DFT results

LDA gives cattierite (CoS2) a second-order elastic constant C33 of 352 GPa, a second-order elastic constant C44 of 85.0 GPa and a second-order elastic constant C66 of 85.0 GPa.

PBEsol gives zinc-blende InAs in F-43m a longitudinal sound velocity of 4.04 km s⁻¹, a vT of 2.18 km s⁻¹ and a Debye temperature TD of 236 K. In the lab, it shows a longitudinal speed of sound of 4.2 km/s, a transverse speed of sound of 2.35 km/s and a Debye temperature of 249 K (sphalerite, 0 K).